DFT results

reaction [Co(H2O)6]²⁺ + C4H2O4²⁻ ⇌ [Co(C4H2O4)(H2O)5] + H2O in aqueous solution, ligand, in any protonation state: maleate by LC-ωPBE-D3(BJ)/SMD//B3LYP-D4 with no outer waters (remark: the same calculation in ωB97M-V/SMD missed its lab check; the method's mean absolute error on like measurements is 8.8 log units) → log10 of the binding constant at 25 °C 10.5
aqueous ligand exchange [Zn(H2O)6]²⁺ + I⁻ → [ZnI(H2O)5]⁺ + H2O by DLPNO-CCSD(T)/CBS//B3LYP-D4 plus ωB97M-V/SMD solvation with no outer waters (remark: the same calculation in ωB97M-V/SMD missed its lab check; the method's mean absolute error on like measurements is 9.5 log units) → log10 of the binding constant at 25 °C 3.5
aqueous equilibrium [Fe(H2O)6]²⁺ + C2H4O7P2⁴⁻ ⇌ [Fe(C2H4O7P2)(H2O)4]²⁻ + 2 H2O, ligand, in any protonation state: 1-hydroxyethane-1,1-diphosphonate by r²SCAN-D4/SMD//B3LYP-D4 with no outer waters (remark: the same calculation in ωB97M-V/SMD missed its lab check; the method's mean absolute error on like measurements is 8.8 log units) → log10 of the binding constant at 25 °C 30.1
[Fe(H2O)6]³⁺ + H3SiO4⁻ ⇌ [Fe(H3SiO4)(H2O)5]²⁺ + H2O in water, ligand, in any protonation state: silicate by PBE0-D3(BJ)/SMD//B3LYP-D4 with no outer waters (remark: the same calculation in ωB97M-V/SMD missed its lab check; the method's mean absolute error on like measurements is 8.8 log units) → log10 of the binding constant at 25 °C 24.2
complex formation equilibrium [Bi(H2O)8]³⁺ + C6H4O2²⁻ ⇄ [Bi(C6H4O2)(H2O)3]⁺ + 5 H2O in aqueous medium, ligand, in any protonation state: catecholate by ωB97M-V/SMD//B3LYP-D4 with 12 explicit outer waters plus a DLPNO-CCSD(T) correction found without them (remark: the same calculation in ωB97M-V/SMD missed its lab check; the method's mean absolute error on like measurements is 2.3 log units) → log10 of the binding constant at 25 °C 27.2
reaction [SnF(H2O)3]⁺ + F⁻ ⇌ [SnF2(H2O)] + 2 H2O in aqueous solution by LC-ωPBE-D3(BJ)/SMD//B3LYP-D4 with no outer waters (remark: the same calculation in ωB97M-V/SMD missed its lab check; the method's mean absolute error on like measurements is 8.8 log units) → log10 of the binding constant at 25 °C 19.9
ligand substitution [Ga(H2O)6]³⁺ + C5HF6O2⁻ → [Ga(C5HF6O2)(H2O)4]²⁺ + 2 H2O in water, ligand, in any protonation state: hexafluoroacetylacetonate by r²SCAN-D4/SMD//B3LYP-D4 with 12 explicit outer waters (remark: the same calculation in ωB97M-V/SMD missed its lab check; the method's mean absolute error on like measurements is 1.9 log units) → log10 of the binding constant at 25 °C 1.5
the aqueous equilibrium [GaCl4]⁻ + Cl⁻ ⇌ [GaCl5]²⁻ by LC-ωPBE-D3(BJ)/SMD//B3LYP-D4 with no outer waters (remark: the same calculation in ωB97M-V/SMD missed its lab check; the method's mean absolute error on like measurements is 8.8 log units) → log10 of the binding constant at 25 °C -8.9
aqueous equilibrium [In(SO4)(H2O)5]⁺ + SO4²⁻ ⇌ [In(SO4)2(H2O)4]⁻ + H2O, ligand, in any protonation state: sulfate by ωB97M-V/C-PCM//B3LYP-D4 with no outer waters (remark: the same calculation in ωB97M-V/SMD missed its lab check) → log10 of the binding constant at 25 °C 22.6
reaction [TiF(H2O)5]³⁺ + F⁻ ⇌ [TiF2(H2O)4]²⁺ + H2O in aqueous solution by LC-ωPBE-D3(BJ)/SMD//B3LYP-D4 with no outer waters (remark: the same calculation in ωB97M-V/SMD missed its lab check; the method's mean absolute error on like measurements is 8.8 log units) → log10 of the binding constant at 25 °C 34.9
[Fe(H2O)6]²⁺ + NH3 ⇌ [Fe(NH3)(H2O)5]²⁺ + H2O in water by ωB97M-V/SMD//B3LYP-D4 with no outer waters (remark: this method missed its lab check; the method's mean absolute error on like measurements is 8.1 log units) → log10 of the binding constant at 25 °C 4.5, standard Gibbs energy of reaction at 25 °C -25.6 kJ/mol
Cu(H2O)4+ + HS- = Cu(HS)(H2O) + 3 H2O (in aqueous solution), ligand, in any protonation state: sulfide by r²SCAN-D4/SMD//B3LYP-D4 with no outer waters (remark: the same calculation in ωB97M-V/SMD missed its lab check; the method's mean absolute error on like measurements is 8.8 log units) → log10 of the binding constant at 25 °C 21.7